formula	symmetry	theory	result
C4H4I2	P-1	r2SCAN+rVV10	depth of the self-trapped hole's level 0.19 eV; hole self-trapping energy 0.03 eV
Cu1 O2 Tm1	Pnnm	r2SCAN meta-GGA	depth of the self-trapped hole's level 1.67 eV; hole self-trapping energy 0.70 eV
(C6H8ON5)(NO3)	P-1	r2SCAN+rVV10	depth of the self-trapped hole's level 1.00 eV; hole self-trapping energy 0.42 eV
Ca1 O9 Si4	P321	r2SCAN meta-GGA	depth of the self-trapped hole's level 3.37 eV; hole self-trapping energy 1.31 eV; depth of the level of a hole self-trapped on O 3.37 eV
Al3 F11	I4_1/amd	r2SCAN meta-GGA	depth of the self-trapped hole's level 1.91 eV; hole self-trapping energy 0.91 eV
F18 Ga3 K4 Li3 Tl2	P-3m1	r2SCAN meta-GGA	depth of the self-trapped hole's level 2.81 eV; hole self-trapping energy 1.21 eV
Mo2 O9 Zn3	P2_1/m	r2SCAN meta-GGA	depth of the self-trapped hole's level 0.92 eV; hole self-trapping energy 0.36 eV
Li2 Mg1 O2	P4_2/nmc	r2SCAN meta-GGA	depth of the self-trapped hole's level 2.26 eV; hole self-trapping energy 0.91 eV
O2 Sn1	Pbcn	r2SCAN meta-GGA	depth of the self-trapped hole's level 1.69 eV; hole self-trapping energy 0.60 eV
Ga1 Li1 O13 Sn2 Ta2 Zr1	C222_1	r2SCAN meta-GGA	depth of the self-trapped hole's level 2.10 eV; hole self-trapping energy 0.90 eV
bixbyite Sc2O3	-	r2SCAN meta-GGA	depth of the self-trapped hole's level 1.54 eV; hole self-trapping energy 0.44 eV
beta-Li3TaO4	-	r2SCAN meta-GGA	depth of the self-trapped hole's level 2.38 eV; hole self-trapping energy 0.82 eV
Y2(CN2)3	R-3c	r2SCAN meta-GGA	depth of the self-trapped hole's level 1.30 eV; hole self-trapping energy 0.52 eV
K2CaBr4	Pbam	r2SCAN+rVV10	depth of the self-trapped hole's level 2.23 eV; hole self-trapping energy 0.70 eV; hole hopping barrier 0.34 eV
F4 Mo1 O1	P2_1/c	r2SCAN+rVV10	depth of the self-trapped hole's level 3.63 eV; hole self-trapping energy 1.31 eV; hole hopping barrier 0.35 eV
B6 F2 Li2 O9	Cc	r2SCAN meta-GGA	depth of the self-trapped hole's level 3.22 eV; hole self-trapping energy 1.26 eV
Zn8(NH2)3(OH)2F11	Pm	r2SCAN+rVV10	depth of the self-trapped hole's level 1.88 eV; hole self-trapping energy 0.82 eV